DFT results

FePd2Cu, (100) film, about 8 Å thick ({110} on the underlying tetragonal axes), with Ni for the outermost Cu by DFT (PBEsol) -> mean nearest-neighbour distance 2.543 angstrom, height difference Δz between the highest and lowest atoms 5.827 angstrom, nearest-neighbour distance from a substitution site to the rest of the slab 2.525 angstrom
rhombohedral Co$_{4}$Pd in R$\bar{3}$m, No. 166, (11$\bar{2}$0)-oriented surface, 8.9 Å thick by MEAM (force field) -> E$_{surf}$ 2.06 J m⁻²
ThRuSi3 in I4mm, neutral Ru-on-Th antisite, 25-atom cell by r2SCAN+SOC -> DOS within ~0.4 eV of E$_{F}$ 0.352 states/eV per atom
orthorhombic HfZr$_{2}$Pt$_{3}$Al$_{3}$ in Amm2, No. 38 by PET-MAD-S 1.6 (machine-learned potential) (remark: doubtful: it relaxed to a cell whose proportions differ from the given one's by over 8%) -> formation energy from the elements -1.14 eV atom⁻¹
monoclinic HfSn$_{3}$O$_{8}$ in Cm, No. 8, neutral missing O atom (v$_{\mathrm{O}}$) (site 8 of 8), vs. pure elements, 36 atoms/cell by r2SCAN+rVV10 -> formation energy E$_{f}$ 5.27 eV
monoclinic VSn$_{2}$PtSe$_{8}$ in P2/m, No. 10, Bi at the Se position (Bi$_{\mathrm{Se}}$) (next to 1 Pt and 2 Sn), 1 out of 16 by r2SCAN+D3(BJ) -> DOS within ~0.4 eV of E$_{F}$ 0.352 states/eV per atom, DOS spin polarization near E$_{F}$ 29.53 %, net spin magnetisation per cell 3.414 μ_B, max. atomic spin moment m$_{s}$ 1.808 μ_B
tetragonal Ta$_{2}$Mo$_{3}$ in P4/mmm, No. 123, (110)-oriented surface, 4.5 Å thick by DFT (r2SCAN) -> workfunction 4.55 eV
monoclinic MgSn$_{2}$ in C2/m, No. 12, (100)-oriented surface, 9.5 Å thick by DFT (PBEsol) -> DOS within ~0.2 eV of E$_{F}$ 0.474 states/eV per atom